DFT results

Within r²SCAN+rVV10//rev-vdW-DF2, CH2C(O)O adsorbed on Rh(211) (remark: the same calculation in rev-vdW-DF2 missed its lab check; the slab's lower magnetic state isn't used) is found to have an energy of formation from CH4(g), H2O(g) and H2(g) of 1.96 eV.
Within r2SCAN, the polar orthorhombic Pca2_1 phase of HfO2 with 12.5% of its cations replaced by Y plane by plane in adjacent planes normal to its a axis and 3.12% of its O sites vacant for charge compensation (stress-free, Hf28Y4O62 cell) (remark: not checked against measurements) is found to have a direction-averaged optical permittivity of 4.57.
Within r²SCAN+rVV10, ZrCl4/a-SiO2 with 4.1 surface OH groups per nm² (coverage 0.69 per nm², intact) (remark: distant slab atoms move, so it may depend on the cell's size; one small patch, and a learned potential made the glass; the surface is metastable, as it has a lower form) is found to have a Q_Bader(adsorbate), net of -0.04 e and a vacuum energy level shift on adsorption of 0.74 eV.
Within PBEsol ΔSCF on r²SCAN+rVV10 geometries, a C atom (bonded to H, 2 C and Ni; one of 8 alike) of intact adsorbed NiCp2 on bare, unpassivated NiSi(010) (space group No. 62, Pnma setting, b shortest) (coverage 0.89 per nm²) (remark: its lab check passed, but had no case like this; the thin slab distorts; the surface is metastable, as it has a lower form; partly dissociated, with a bond stretched by over 18%; the hole is probably overscreened in this small cell; a charge-transfer final state, so the main line may lie higher) is found to have a C 1s BE (vs. E_F, one-point calibration to experiment) of 284.70 eV.
Within LAK on r²SCAN geometries, an In atom (bonded to 6 O; 3.67 Å from the defect) at interstitial H (charge -1; as H on metal; nearest metals In at 1.9 Å, In at 2.0 Å, In at 2.8 Å, In at 2.8 Å and In at 3.3 Å) in amorphous In2O3 (remark: such values missed their lab check, which had only other elements; a learned potential made the glass; usually not the lowest form at this charge) is found to have a ¹¹⁵In quadrupolar coupling constant C_Q of -99 MHz.
A native Zr interstitial (Zr_i) in monoclinic zirconia (charge +1, spin 1/2, about C1 symmetry, nucleus: Zr with 7 O at 2.13 to 2.44 Å and 2 Zr at 2.57 to 2.76 Å, part of the defect and with the most spin) was studied in DD-PBE0 on HSE06 geometries, where its spin density integrated over the atom's Voronoi cell equals 0.337 electrons.
A C atom (in C7H11HfN; bonded to H, 2 C and Hf; one of 5 alike) of the adsorbed product of the step O-H* + O-Hf(C5H5)(NMe2)2* → (O)2Hf(C5H5)(NMe2)* + HNMe2 (earlier: HfCp(NMe2)3 binds at O-H and loses NMe2 as HNMe2) on hydroxyl-covered monoclinic HfO2(-111) with OH densities of 2.3 nm⁻² (terminal) and 2.3 nm⁻² (bridging) (coverage 0.76 per nm²) was studied in r²SCAN+rVV10 (remark: the product may have lower forms), where its carbon–hydrogen bond length equals 1.08 Å, its C-C bond length (min) equals 1.41 Å, its upper end of the C–C bond-length range equals 1.42 Å, its carbon–hafnium bond length equals 2.56 Å and its vertical offset Δz from the highest non-H atom of the pre-adsorption surface equals 1.9 Å.
An O atom (bonded to 1 Ga and 3 Zn; 3.89 Å from the defect) at interstitial H (charge -1; as H on metal; nearest metals Zn at 1.7 Å, In at 1.9 Å, Zn at 2.3 Å, Zn at 2.9 Å and Ga at 3.1 Å) in In-Ga-Zn oxide (amorphous, 1:1:2 metal atomic ratio) was studied in r2SCAN (remark: such values missed their lab check; a learned potential made the glass; usually not the lowest form at this charge; includes a lasting rearrangement of the glass), where its electric quadrupole coupling constant C_Q of the O-17 nucleus equals -1.12 MHz and its EFG asymmetry parameter η equals 0.23.
Within DD-PBE0 on HSE06 geometries, an interstitial Fe atom paired with a substitutional Ga dopant (Fe_i–Ga_Si) in diamond cubic silicon (charge +1, spin 2, about Cs symmetry, nucleus: Si with 4 Si at 2.36 to 2.40 Å and 1 Fe at 2.89 Å, 2.89 Å from the atom with the most spin, mean of 2 alike) (remark: the isotropic part lacks core polarization) is found to have a ²⁹Si a_iso of -5.40 MHz and a ²⁹Si dipolar hyperfine coupling T (A∥ = a_iso + 2T) of -0.50 MHz.
Within detailed balance with unit sticking on RPBE//rev-vdW-DF2, Al(C2H5)2Cl adsorbate on RuAl(100), Al-terminated (remark: the same calculation in rev-vdW-DF2 missed its lab check on binding energies) is found to have a log10 of the desorption rate constant in s⁻¹ at 200 °C of 11.4, a log10 of the desorption rate constant in s⁻¹ at 300 °C of 12.7 and a log10 of the desorption rate constant in s⁻¹ at 400 °C of 13.6.
An O atom (bonded to C, and to 2 Mo of the surface) of intact adsorbed butanal on pristine molybdenum (110) substrate (coverage 0.89 per nm²) was studied in RPBE ΔSCF on r²SCAN+rVV10 geometries (remark: its lab check passed, but had no case like this), where its O 1s BE (vs. E_F, one-point calibration to experiment) equals 531.24 eV.
Within r²SCAN+rVV10, the band of the antisymmetric C-H stretch of CH3 bonded to N (the higher in wavenumber of 2 such; 2 modes per cell) at the reacting site after the step N-H* + Hf(NEtMe)4 → N-Hf(NEtMe)3* + HNEtMe on AlN(10-10) surface with each top-layer Al capped by one NH2 and each top-layer N by one H (0.9 nm² cell) (remark: noisy force constants; the product may have lower forms) is found to have an intensity-weighted mean harmonic frequency of 3065 1/cm, an anharmonic frequency (Morse estimate) of 2931 1/cm and a ν̃_harm with H replaced by ²H of 2265 1/cm.
The reaction Si-C + HCl → Si-Cl + H-C of one molecule with one Si-C bond in bridged organosilica glass (SiCOH) with 25% CH2 and 75% O bridges (simulated as Si32C16O48H32) (at one 1.85 Å bond picked as typical, with the attacked Si bonded to 2 O and 2 C, and the leaving C to 2 H and 2 Si at angles of 110°, 110° and 111° to the bond, with the molecule beside it, before it reacts) was studied in r²SCAN+rVV10 (remark: the glass is a bond-switching model), where its attacked-Si Bader charge equals 3.03 e, its Bader charge of the leaving carbon equals -1.48 e, its Bader charge on the Cl atom of the molecule equals -0.34 e and its Bader charge of the transferred hydrogen equals 0.33 e.
Within ωB97M-V/SMD//B3LYP-D4, aqueous Si–Si oxidation with HO2⁻ as the oxidant at the SiH(OH)-Si edge unit of a Si(100) cluster model (ten-atom Si cage, dangling bonds saturated with hydrogen) (3 further explicit waters, etchant at 1 mol/L, multistep oxidation) (remark: this method missed its lab check) is found to have a ΔE_el(separated reactants → reactant complex) of -78.6 kJ/mol, a ΔE_elec of TS1 (Si-O formation) vs. separated reactants of -42.2 kJ/mol, a ΔE_elec of the intermediate (adduct) vs. separated reactants of -71.9 kJ/mol, an electronic energy of the second transition state relative to the separated reactants (Si-O forms, Si-Si breaks, O-O breaks and H transfer) of -54.5 kJ/mol and an electronic energy of the product complex relative to the isolated reactants of -579.1 kJ/mol.
Within r2SCAN, an interstitial Mg atom (Mg_i) in ordered Hf0.5Zr0.5O2 in #65 is found to have a shortest Mg–O bond length, q = +1 of 1.91 Å.
An interstitial Li atom (Li_i) in zincblende gallium arsenide in #216 (in the lowest form on its migration path) was studied in HSE06 (remark: a rival form or path lies close; the same calculation in r2SCAN missed its lab check), where its triply degenerate eigenvalue of the elastic dipole tensor (q = +1, E_F = E_v, > 0 for dilatation of the crystal) equals 4.1 eV.
Within r²SCAN on r²SCAN+rVV10 geometries, the adsorbed product of the step O-Mg(C5H5)* + H2O → O-Mg(OH)* + CpH (earlier: MgCp2 binds at O-H and loses Cp as CpH) on MgO(111) after surface hydroxylation, with 13.1 OH/nm² in bridging positions (coverage 1.09 per nm²) (remark: the product may have lower forms) is found to have a ΔVL on adsorption with respect to the adsorbate-free substrate of 1.28 eV.
Within PBEsol, monoclinic (P21/c) HfO2 with Ba on 3.12% of the cation sites and compensating vacancies on 1.56% of the O sites (clamped to the polar phase's (001) plane at -2% biaxial strain, in its own lowest orientation, one quasi-random Hf31BaO63 cell) (remark: not checked against measurements) is found to have a short lattice constant of the pseudocubic cell of 4.920 Å, a middle pseudocubic lattice parameter of 5.144 Å and a largest pseudocubic lattice parameter of 5.353 Å.
A substitutional O dopant (OGe) in diamond-cubic germanium in #227 (charge -2, O relaxed off the site, like an interstitial beside a vacancy, no free-carrier scattering) was studied in PBEsol (partly with r²SCAN force constants) + T-matrix and Boltzmann transport (remark: the same calculation in r2SCAN missed its lab check on dopants that give free carriers; rough, as it's largely extrapolated to long waves; rough, as its electronic state depends on the k-points; the host's gap nearly or wholly closes in this functional; rough, as it relaxed to another structure than r2SCAN's; that move may be an artifact of one k-point; rough, as its distortion may be an artifact of one k-point), where its κ_ph (T = 300 K, n_def = 1 × 10²¹ cm⁻³) equals 5.34 W m⁻¹ K⁻¹.
A Hf atom (bonded to 7 O at 2.05 to 2.27 Å; 2.7 Å from the defect's centre; 4.0 Å into the orthorhombic Hf0.5Zr0.5O2 from the interface) at interstitial H (charge +1; 4.0 Å into the orthorhombic Hf0.5Zr0.5O2 from the interface) in a stack of orthorhombic Hf0.5Zr0.5O2(100) on amorphous SiO2 was studied in PBEsol ΔSCF on HSE06 geometries (remark: atoms' shifts narrowly missed their lab check; one small model of the interface; the alloy is an ordered stand-in; the frozen core made Hf's shifts 21% too large in test molecules), where its core-level Hf 4f binding-energy shift (relative to the mean line inside the orthorhombic Hf0.5Zr0.5O2 without the defect) equals 0.17 eV, its initial-state part of the Hf 4f shift (relative to the mean line inside the orthorhombic Hf0.5Zr0.5O2 without the defect) equals 0.16 eV and its screening part of the Hf 4f XPS chemical shift, measured from the mean line position within the orthorhombic Hf0.5Zr0.5O2 with the defect absent equals 0.01 eV.
Within binary-encounter-Bethe (BEB) theory on Hartree-Fock orbitals with an ωB97M-V threshold, gaseous Ga(AsH3) (name: (arsine)gallium) (remark: not checked against measurements) is found to have a total electron-impact ionization cross section at 8 eV of 1.24 Å², a total electron-impact ionization cross section at 10 eV of 2.13 Å², a total electron-impact ionization cross section at 12 eV of 3.09 Å², a total electron-impact ionization cross section at 15 eV of 4.42 Å², a total electron-impact ionization cross section at 20 eV of 6.60 Å² and a total electron-impact ionization cross section at 30 eV of 8.83 Å².
Within r2SCAN, InGaZnO4 in the R3m structure with 11.1% W occupancy of the Ga positions (dopant density 1.4×10²¹ cm⁻³) (crystal with Ga and Zn in separate layers, periodic array of neutral dopants, at the undoped r2SCAN lattice, site symmetry m, no spin-orbit coupling) (remark: the same calculation in HSE06 missed its lab check; another form is close in energy, and other methods may prefer it) is found to have a c-axis electron conductivity mass of the pristine host under equivalent rigid-band n-type doping of 0.519 m_e and an optical effective mass perpendicular to the c axis (undoped host, rigid bands, same electron concentration) of 0.444 m_e.
Within ωB97X-D3(BJ), gaseous Ir(allyl)2⁻ (singlet, anion of: bis(allyl)iridium) is found to have a vibrational zero-point energy of 3.802 eV.
Within HSE06 (partly with r²SCAN force constants) + T-matrix and Boltzmann transport, an interstitial Cu atom (Cu_i) in zincblende aluminum arsenide (charge +1, no free-carrier scattering, 1e20 defects/cm³) (remark: the same calculation in r2SCAN missed its lab check on dopants that give free carriers; the defect's scattering is probably a little low) is found to have a ⟨τ_ph-def⁻¹⟩ at 0.5 THz (IFC perturbation only) of 0.0020 ns⁻¹, a ⟨τ_ph-def⁻¹⟩ at 1 THz (IFC perturbation only) of 0.042 ns⁻¹, a ⟨τ_ph-def⁻¹⟩ at 1.5 THz (IFC perturbation only) of 0.37 ns⁻¹, a ⟨τ_ph-def⁻¹⟩ at 2 THz (IFC perturbation only) of 4.3 ns⁻¹, a ⟨τ_ph-def⁻¹⟩ at 3 THz (IFC perturbation only) of 38 ns⁻¹ and a ⟨τ_ph-def⁻¹⟩ at 4 THz (IFC perturbation only) of 33 ns⁻¹.
gaseous VOF (name: fluorooxovanadium) was studied in ωB97M-V without VV10//ωB97X-D3(BJ), where its total dipole moment equals 2.81 D.
Within r²SCAN+rVV10, rock salt AlN with Yb on 33.3% of the cation sites (stress-free, one quasi-random Al32Yb16N48 cell) is found to have an effective coordination number of Al of 5.2, a mean bond length at Al sites of 2.060 Å, an effective coordination number of Yb of 5.7, a mean bond length at Yb sites of 2.271 Å, an effective coordination number of N of 5.1 and a mean bond length at N sites of 2.112 Å.
A C atom (in C2H6Al; bonded to 3 H and Al; one of 2 alike) of the adsorbed product of the step O-SiMe3* + AlMe3 → O-AlMe2* + SiMe4 (earlier: SiMe3(NMe2) binds at O-H and loses NMe2 as HNMe2) on hydroxyl-covered (0001) face of alpha-Al2O3 bearing 15.3 bridged OH groups per square nanometre (coverage 0.73 per nm²) was studied in r²SCAN ΔSCF on r²SCAN+rVV10 geometries (remark: its lab check passed, but had no case like this; the product may have lower forms), where its C 1s core ionization energy (relative to the vacuum level of the surface with no adsorbate, calibrated using one experimental peak) equals 287.61 eV.
Within CCSD(T)//ωB97X-D3(BJ), the gas-phase dissociative ionization e⁻ + SiHMeCl2 → SiHCl2 + CH3⁺ + 2 e⁻ (remark: not checked against measurements) is found to have a thermochemical threshold E_th(0 K) of 13.77 eV.
Ti incorporated on the Ga sublattice paired with N incorporated on the O sublattice (TiGa–NO) in beta-gallium oxide (in its lowest form at each charge) was studied in r2SCAN (remark: the pair may not be bound; not checked against measurements), where its ε(+/0) − E_v equals 0.97 eV, its pressure coefficient of the (+1/0) charge transition level with respect to the valence band edge equals -5 meV/GPa and its d(E_C − E_T)/dp, +1/0 level equals 50 meV/GPa.
Within ωB97M-V//ωB97X-D3(BJ), the gas-phase dissociative ionization e⁻ + InCl(OH2) → In(OH2) + Cl⁺ + 2 e⁻ (remark: not checked against measurements) is found to have a thermochemical threshold E_th(0 K) of 17.62 eV.
Within HISS, the +2 charge state of the peroxide created when holes self-trap in an amorphous InGaZnO4 model cooled at 3 K/ps (on atoms within a few Å of an O site at the top of the valence band, originally bonded to Ga at 1.80 Å, Zn at 1.91 Å, Zn at 1.98 Å) (remark: a learned potential made the glass; not checked against measurements, and a related check on crystals missed; one site in one model) is found to have an E_c − ε(2+/0) of 2.33 eV and an ε(2+/0) − E_v of 1.23 eV.
Within RPBE//rev-vdW-DF2, the reaction Nb(CH3)3Cl2(g) + 6 SiH3Cl(g) → NbSi2(s) + 3 SiH2Cl2(g) + SiCl2(g) + 9/2 H2(g) + 3 CH4(g) (remark: this method missed its lab check, putting depositions too far uphill) is found to have a reaction energy (electronic) of -3.31 eV, a ΔG at 200 °C with each gas at 1 bar of -5.39 eV, a ΔG at 300 °C with each gas at 1 bar of -5.82 eV and a ΔG at 400 °C with each gas at 1 bar of -6.25 eV.